Simulation summary

With HSE06, we obtain for rhombohedral Cs4Hg4Tl4BiSb3 (R3m) a calculated band gap of 0.00 eV.
With PBEsol+SOC, we obtain for hexagonal ZrP (P63/mmc) (constrained to the NpP lattice) a calculated band gap of 0.00 eV.
Calculations on tetragonal FePd2Rh (I-4m2) with HISS yield a calculated band gap of 0.00 eV.
Calculations on C18H12N2O2 (C2) with HSE06+D3(BJ) yield a calculated band gap of 3.68 eV.
Calculations on orthorhombic Pd2SnSb (Amm2) with PBEsol+DMFT yield a calculated band gap of 0.00 eV.
With HSE06, we obtain for rhombohedral Sc4CoPd2Zn (R-3m) a calculated band gap of 0.00 eV.
With BEEF-vdW, we obtain for monoclinic BeHgZnCdS4 (Cm) a calculated band gap of 1.17 eV.
With HSE06, we obtain for Ag2HfSeO6 (R3) a calculated band gap of 2.03 eV.